Calculated properties

When Al on B's site next to C on B's site in h-BN in P63/mmc (at the measured lattice, charge +1, C1 symmetry) is calculated with DFT (r2SCAN), the mean distance from C to 2 N neighbours (for the defect's C) is 1.350 Å and the net spin moment is 0 μB. When a complex of scandium at the hafnium position and aluminum at the hafnium position in monoclinic HfO$_{2}$ in P2$_{1}$/c (charge -1, spin 1/2, about C1 symmetry, nucleus: Sc with 7 O at 2.04 to 2.76 Å, part of the defect, 2.76 Å from the atom with the most spin) is calculated with hybrid DFT (HSE06) (remark: transition-metal guests' couplings missed their lab check; this charge is never the stable one), the principal ⁴⁵Sc hyperfine value (smallest in size) is 0.37 MHz, the principal ⁴⁵Sc hyperfine value (middle in size) is 0.50 MHz, the principal ⁴⁵Sc hyperfine value (largest in size) is 6.56 MHz and the core-polarization part of the isotropic ⁴⁵Sc hyperfine coupling is -0.23 MHz. When GaAlAs$_{2}$ (space group P-4m2) in which Mg replaces 6.25% of the Ga atoms (6.8×10²⁰ cm⁻³) (periodically doped ordered alloy, neutral dopants in the -42m-symmetric configuration, cell held at the pristine r2SCAN size and shape) is calculated with DFT (r2SCAN) (remark: not checked against measurements), the mean nearest-neighbor distance of Mg is 2.549 Å, the displacement of Mg from the lattice site is 0.00 Å and the mean nearest-neighbor distance of the replaced atom in the undoped host is 2.460 Å. When two-step (AB) thermal ALD of Ir on single-crystal Ir(111), A = Ir(CH$_{2}$CHCH$_{2}$)(CO)$_{3}$, B = HCHO (doses: 10 Pa for 2 s then 100 Pa for 10 s, with 5 s purges) is calculated with a mean-field microkinetic model on r2SCAN+rVV10//rev-vdW-DF2 (worse than guessing on published processes) (remark: this model missed its lab check; the model has no sink for the precursor's carbon, so any that stays limits growth; unlimited, CVD-like growth from an endless supply of gas, with solid C favoured), the net Ir growth per cycle (200 °C) is 110 atoms/nm² and the net Ir growth per cycle (400 °C) is 220 atoms/nm². We ran binary-encounter-Bethe (BEB) theory on G0W0 levels//ωB97X-D3(BJ) on gaseous InCl3(OMe2) (name: trichloro(dimethyl ether)indium) (remark: not checked against measurements) and found that its electron-impact ionization rate coefficient (Maxwellian electrons, kT = 2 eV) is 3.8e-16 m³/s, its electron-impact ionization rate coefficient (Maxwellian electrons, kT = 3 eV) is 3.7e-15 m³/s, its electron-impact ionization rate coefficient (Maxwellian electrons, kT = 5 eV) is 2.7e-14 m³/s and its electron-impact ionization rate coefficient (Maxwellian electrons, kT = 10 eV) is 1.4e-13 m³/s. When an iron interstitial defect in ordered Ga$_{0.875}$Al$_{0.125}$As in F$\bar{4}$3m (ordered alloy) is calculated with DD-RSH-CAM, the distance from the Fe atom to its nearest neighbour, As (charge +2) is 2.50 Å and the distance from the Fe atom to its nearest neighbour, Ga (charge +1) is 2.56 Å. We ran a mean-field microkinetic model on rev-vdW-DF2 (worse than guessing on published processes) on three-step thermal ALD of Ti$_{5}$Si$_{3}$ with Ti(C$_{6}$H$_{6}$)$_{2}$, SiCl$_{4}$ and H$_{2}$ pulses, in that order, on Ti$_{5}$Si$_{3}$(0001) with mixed Si–Ti termination (doses: 10 Pa for 2 s then 100 Pa for 10 s then 100 Pa for 10 s, with 5 s purges) (remark: this model missed its lab check; growth from the precursor alone may be false; the model has no sink for the precursor's carbon, so any that stays limits growth; some by-products' volatility is assumed; no growth of Ti5Si3, with solid TiCl3 favoured; that may be false, as this functional puts deposition too far uphill; the lack of growth may be false, as a ligand can't leave in the model) and found that its net Si growth per cycle (100 °C) is 0.00 atoms/nm² and its net Ti growth per cycle (100 °C) is 0.00 atoms/nm². We ran r2SCAN ΔSCF on r2SCAN+rVV10 geometries on a surface Pt atom (bonded to 9 Pt, and to O of the adsorbate; 0.1 Å above the adsorbate-free surface's top heavy atom; one of 3 alike) beside intact adsorbed RuO4 on bare Pt(111) (coverage 0.94 per nm²) (remark: its lab check passed, but had no case like this) and found that its core-level Pt 4f7/2 binding energy (from the Fermi level, calibrated to one measured line) is 71.36 eV, its core-level Pt 4f7/2 binding-energy shift (relative to the substrate's own line) is 0.30 eV, its initial-state part of the Pt 4f7/2 shift (relative to the substrate's own line) is 0.20 eV and its final-state (screening) part of the Pt 4f7/2 shift (relative to the substrate's own line) is 0.10 eV. When palladium at the carbon position in Ta$_{2}$AlC in P6$_{3}$/mmc is calculated with DFT (r2SCAN) (remark: not checked against measurements), the solution energy (against bulk Pd and diamond) is 7.32 eV. We ran LAK on r2SCAN geometries on an O atom (bonded to 3 Ga; 3.16 Å from the defect) at an O vacancy (charge 0; the missing O was bonded to 3 Ga; nearest metals Ga at 1.4 Å, Ga at 1.8 Å, Ga at 2.2 Å, Ga at 3.4 Å and Ga at 3.4 Å) in amorphous ternary oxide containing indium and gallium in a mole ratio of 1 to 5 (remark: such values missed their lab check; a learned potential made the glass) and found that its quadrupole coupling C_Q of ¹⁷O is 3.82 MHz. When substitutional S at a Si site of the coincidence interface joining Si-terminated NiSi$_{2}$(111) to O-terminated alpha-quartz SiO$_{2}$(0001) (area per solute 0.88 nm², supercell with 7:4 surface cells, rotation angle 19.1°, in-plane strains in SiO$_{2}$ of 2.4% and 2.4%) is calculated with DFT (PBEsol) (remark: not checked against measurements; an idealized interface, with no sites tried inside the SiO2; the partner has distorted; the solute relaxes over 1 Å off that site), the segregation energy from a substitutional site in bulk NiSi2 (negative if bound) (most stable site) is -1.35 eV. We ran hybrid DFT (HSE06) on a vacant N site near the interface of SiO$_{2}$ on both polar faces of Al$_{0.25}$Ga$_{0.75}$N (3.2 Å into the Al0.25Ga0.75N from interface 2, the N face, (000-1), of Al0.25Ga0.75N against SiO2, at a site bonded to 2 Al + 2 Ga, Fermi level at the VBM of Al0.25Ga0.75N, against N2 molecules) (remark: one site in one model; not checked against measurements) and found that its formation energy (charge -1) is 8.10 eV. We ran DFT (r2SCAN) on a Ga atom (bonded to 5 O; 3.38 Å from the defect) at an O vacancy holding two H (charge +2; as one H on metal and a hydroxyl; the missing O was bonded to 2 In and 1 Zn; nearest metals In at 1.8 Å, Zn at 2.5 Å, Zn at 2.7 Å, In at 2.8 Å and Zn at 3.2 Å) in amorphous InGaZnO_x (In/Ga/Zn molar ratio 2/1/2) (remark: such values missed their lab check; a learned potential made the glass; the structure isn't a minimum in HSE06; includes a lasting rearrangement of the glass) and found that its quadrupole coupling C_Q of ⁷¹Ga is 18.1 MHz and its field-gradient asymmetry η is 0.60. When a complex of a hydrogen interstitial defect and a hydrogen interstitial defect in zircon-type ZrSiO$_{4}$ (charge -1, spin 1/2, about C1 symmetry, nucleus: Zr with 8 O at 2.19 to 2.33 Å and 1 H at 2.31 Å, with the most spin) is calculated with PBEsol on HSE06 geometries (remark: hardly checked against measurements for such a metal; this charge is never the stable one; the orbital term is left out, and may be large; the isotropic part lacks core polarization), the axial ⁹¹Zr hyperfine coupling b (A∥ = a + 2b) is 16.3 MHz. We ran LAK on r2SCAN geometries on an O atom (bonded to 4 Zn; 3.47 Å from the defect) at interstitial H (charge -1; as H on metal; nearest metals Zn at 1.6 Å, Zn at 1.7 Å, Zn at 2.8 Å, Zn at 3.1 Å and Zn at 3.2 Å) in amorphous ternary oxide containing indium and zinc in a mole ratio of 1 to 3 (remark: such values missed their lab check; a learned potential made the glass; usually not the lowest form at this charge; includes a lasting rearrangement of the glass) and found that its quadrupole coupling C_Q of ¹⁷O is -2.14 MHz. We ran r2SCAN+rVV10 on polar orthorhombic (Pca21) HfO2 with Y on 12.5% of the cation sites and W on 6.25% of the cation sites (stress-free, one quasi-random Hf26Y4W2O64 cell, single domain, axis 1 the long one and 3 along the polarization as counted from fluorite) (remark: not checked against measurements) and found that its elastic constant C11 is 335 GPa, its elastic constant C22 is 373 GPa, its elastic constant C33 is 371 GPa, its elastic constant C23 is 122 GPa, its elastic constant C13 is 99 GPa and its elastic constant C12 is 128 GPa.